When PdCo4Fe (space group Cm) is calculated with r²SCAN (remark: doubtful: it includes the strain energy of another functional's geometry), the excess enthalpy over a mechanical mixture of Cm FeCo5 and Cm FePd5 is 39.25 meV per atom.
When Pd4CoFe (space group Cm) is calculated with r²SCAN (remark: doubtful: it includes the strain energy of another functional's geometry), the excess enthalpy over a mechanical mixture of Cm FeCo5 and Cm FePd5 is -1.766 meV per atom.